Calculated properties

Pb2TiO4 (No. 139) was studied in r2SCAN, where its enthalpy of formation equals -2.13 eV/atom.